When a Ga atom (neighbours O at 1.85, 1.88, 1.89, 1.97 and 2.04 Å; nearest metal Zn at 2.85 Å; 3.62 Å from the defect) at an O vacancy (charge +1; the missing O was bonded to 2 Ga and 1 Zn; nearest metals Ga at 1.6 Å, Zn at 1.8 Å, Ga at 3.1 Å, Zn at 3.3 Å and Ga at 3.5 Å) in a-GaZnO (Ga:Zn = 2:1) is calculated with LAK on r2SCAN geometries (remark: not checked against measurements; a learned potential made the glass; the isotropic part lacks core polarization; this form is never the stable one in HSE06), the a_iso for ⁶⁹Ga is 32.8 MHz, the ⁶⁹Ga hyperfine tensor eigenvalue closest to zero is 30.8 MHz, the principal ⁶⁹Ga hyperfine coupling constant of intermediate magnitude is 32.1 MHz and the largest-magnitude ⁶⁹Ga A-tensor principal component is 35.6 MHz.
We ran r2SCAN meta-GGA on a Ga atom (neighbours O at 1.89, 1.95, 2.04, 2.05, 2.08 and 2.22 Å; nearest metal Ga at 2.89 Å; 6.03 Å from the defect) at an O vacancy holding one H (charge 0; as H on metal; the missing O was bonded to 2 In and 2 Zn; nearest metals Zn at 1.9 Å, In at 2.3 Å, In at 2.3 Å, Zn at 2.5 Å and Zn at 3.1 Å) in a-InGaZnO (In:Ga:Zn = 3:1:1) (remark: not checked against measurements; a learned potential made the glass; it may ionize in a larger cell; this method's Ga and In couplings were 30 to 70% too small in two measured radicals; the isotropic part lacks core polarization; this form is never the stable one in HSE06) and found that its a_iso for ⁶⁹Ga is 159 MHz, its ⁶⁹Ga hyperfine tensor eigenvalue closest to zero is 156 MHz, its principal ⁶⁹Ga hyperfine coupling constant of intermediate magnitude is 156 MHz and its largest-magnitude ⁶⁹Ga A-tensor principal component is 166 MHz.
When the metal with the most spin at an O vacancy (charge +1) in a-InGaZnO (In:Ga:Zn = 2:3:1) is calculated with HSE06 on r2SCAN geometries (remark: not checked against measurements; a learned potential made the glass; this method's Ga and In couplings were 30 to 70% too small in two measured radicals; the isotropic part lacks core polarization; such forms are almost never the stable ones; some sites may ionize in a larger cell), the most positive signed A_iso of ⁶⁹Ga among 18 sites where that is Ga is 2811 MHz and the scatter (1σ) of the isotropic ⁶⁹Ga hyperfine coupling over 18 sites where that is Ga is 652 MHz.
We ran LAK on r2SCAN geometries on a Ga atom (neighbours O at 1.82, 1.84 and 1.96 Å; nearest metal Zn at 2.72 Å; 1.62 Å from the defect) with the most spin in its sphere at an O vacancy with one H 2.3 Å away (charge 0; as H on metal; the missing O was bonded to 1 Ga and 2 Zn; the metals nearest to the vacant site are Ga at 1.6 Å, Zn at 2.0 Å, Zn at 2.7 Å, Ga at 3.0 Å and Ga at 3.7 Å) in amorphous InGaZnO4 with a low mass density of 5.53 g cm⁻³ (remark: not checked against measurements; a learned potential made the glass; the structure isn't a minimum in HSE06; it may ionize in a larger cell; the isotropic part lacks core polarization; this form is never the stable one in HSE06) and found that its a_iso for ⁶⁹Ga is 2540 MHz, its ⁶⁹Ga hyperfine tensor eigenvalue closest to zero is 2466 MHz, its principal ⁶⁹Ga hyperfine coupling constant of intermediate magnitude is 2467 MHz and its largest-magnitude ⁶⁹Ga A-tensor principal component is 2685 MHz.
When a Ga atom (neighbours O at 1.85, 1.91 and 1.92 Å; nearest metal Zn at 2.86 Å; 1.73 Å from the defect) with the most spin in its sphere at an O vacancy with two H 2.3 and 2.4 Å away (charge +1; as H2; the missing O was bonded to 3 Ga; the metals nearest to the vacant site are Ga at 1.7 Å, Ga at 2.6 Å, Ga at 2.8 Å, Ga at 2.9 Å and Ga at 3.4 Å) in a-GaZnO (Ga:Zn = 5:1) is calculated with HSE06 on r2SCAN geometries (remark: not checked against measurements; a learned potential made the glass; this method's Ga and In couplings were 30 to 70% too small in two measured radicals; the isotropic part lacks core polarization; this form is never the stable one in HSE06), the a_iso for ⁶⁹Ga is 4131 MHz, the ⁶⁹Ga hyperfine tensor eigenvalue closest to zero is 4045 MHz, the principal ⁶⁹Ga hyperfine coupling constant of intermediate magnitude is 4046 MHz and the largest-magnitude ⁶⁹Ga A-tensor principal component is 4302 MHz.
We ran HSE06 on r2SCAN geometries on a Ga atom (neighbours O at 1.84, 1.84, 1.85 and 1.85 Å; nearest metal Zn at 2.89 Å; 4.41 Å from the defect) at an O vacancy holding one H (charge 0; as H on metal; the missing O was bonded to 1 Ga and 3 Zn; nearest metals Zn at 1.7 Å, Zn at 2.0 Å, Ga at 2.2 Å, Zn at 2.7 Å and Zn at 3.0 Å) in a-GaZnO (Ga:Zn = 1:1) (remark: not checked against measurements; a learned potential made the glass; it may ionize in a larger cell; this method's Ga and In couplings were 30 to 70% too small in two measured radicals; the isotropic part lacks core polarization; this form is never the stable one in HSE06) and found that its a_iso for ⁶⁹Ga is 63.9 MHz, its ⁶⁹Ga hyperfine tensor eigenvalue closest to zero is 61.8 MHz, its principal ⁶⁹Ga hyperfine coupling constant of intermediate magnitude is 62.4 MHz and its largest-magnitude ⁶⁹Ga A-tensor principal component is 67.6 MHz.
When a Ga atom (neighbours O at 1.86, 1.91 and 1.96 Å; nearest metal In at 3.08 Å; 1.82 Å from the defect) with the most spin in its sphere at an O vacancy with one H 3.7 Å away (charge 0; as H on metal; the missing O was bonded to 3 Ga; the metals nearest to the vacant site are Ga at 1.8 Å, Ga at 1.9 Å, In at 2.7 Å, Ga at 2.9 Å and Ga at 3.8 Å) in a-InGaO (In:Ga = 1:2) is calculated with LAK on r2SCAN geometries (remark: not checked against measurements; a learned potential made the glass; the isotropic part lacks core polarization; this form is never the stable one in HSE06), the a_iso for ⁶⁹Ga is 2719 MHz, the ⁶⁹Ga hyperfine tensor eigenvalue closest to zero is 2650 MHz, the principal ⁶⁹Ga hyperfine coupling constant of intermediate magnitude is 2651 MHz and the largest-magnitude ⁶⁹Ga A-tensor principal component is 2855 MHz.
We ran r2SCAN meta-GGA on a Ga atom (neighbours O at 1.85, 1.85, 1.87, 2.02 and 2.35 Å; nearest metal Ga at 2.76 Å; 4.1 Å from the defect) at an O vacancy with one H 2.1 Å away (charge 0; as H on metal; the missing O was bonded to 3 Ga; the metals nearest to the vacant site are Ga at 1.7 Å, Ga at 2.2 Å, Ga at 2.4 Å, Ga at 3.2 Å and Ga at 3.4 Å) in amorphous In-Ga oxide (In:Ga = 1:5) (remark: not checked against measurements; a learned potential made the glass; this method's Ga and In couplings were 30 to 70% too small in two measured radicals; the isotropic part lacks core polarization; this form is never the stable one in HSE06) and found that its a_iso for ⁶⁹Ga is 55.0 MHz, its ⁶⁹Ga hyperfine tensor eigenvalue closest to zero is 53.2 MHz, its principal ⁶⁹Ga hyperfine coupling constant of intermediate magnitude is 53.6 MHz and its largest-magnitude ⁶⁹Ga A-tensor principal component is 58.2 MHz.